Calculated properties

## Sr2LaMn2O7 (I4/mmm)
r2SCAN+U results
nearest neighbours (Mn–O): 1.90 Å
nearest neighbours (Sr–O): 2.47 Å
nearest neighbours (La–O): 2.67 Å

## YAuGa (C2/m)
r2SCAN results
nearest neighbours (Ga–Ga): 2.55 Å
nearest neighbours (Au–Ga): 2.58 Å
nearest neighbours (Y–Au): 3.05 Å